First-principles data

With r2SCAN molecular dynamics, we obtain for the recoil ejection of HfF3 from the surface of initially bare amorphous HfO2, then modified (added HF: 15.1 per nm²) (kick along the outward normal to the group HfF3 as a whole, which has 3 Hf-F bonds to the surface and whose Hf lies 1.54 Å below the highest atom, 1.19 nm² cell at 0 K) (remark: not checked against measurements; it probably comes clear as an ion, and the cost of making it neutral is counted; may be off, as the trajectory didn't conserve energy well; a learned potential made the glass) an estimated asymptotic outward kinetic energy of HfF5 for an initial recoil energy of 14.88 eV of 0.44 eV.